optB86b-vdW predicts that InNbS4 (P-6m2) (+3% uniaxial strain along [11-20]) has a density of states N(E) averaged over approximately E_F ± 0.2 eV of 1.022 states/eV per atom.